Simulation summary

We ran MACE-MPA-0 (machine-learned potential) on Sr2AlO4 (I4/mmm) and found that its volume per atom is 13.4 Å3/atom.
We ran HSE06 on Y₂NbVO₈ (I-4m2) and found that its volume per atom is 13.9 Å3/atom.